- tetragonal Al-Pt compound AlPt2 (I4/mmm): PBEsol (remark: doubtful) Fermi velocity averaged over the Fermi surface 8.118 10⁵ m/s